Computed values

Task: estimate the HSE06 hybrid DFT result for the N_O–N_O center in monoclinic ZrO2 (lowest-energy structure taken separately for each charge) (remark: the spin is unsure; not checked against measurements).
Answer: relaxation volume (charge +2, Fermi level at the valence band top) 4.5 Å³ and relaxation volume (charge +2, Fermi level at the conduction band bottom) 3.3 Å³